First-principles data

Q: What does r2SCAN+rVV10 give for the cubic Gd₂O₃(110)/orthorhombic InPO₄(001) interface?
A: The interface dipole is -1.89 eV.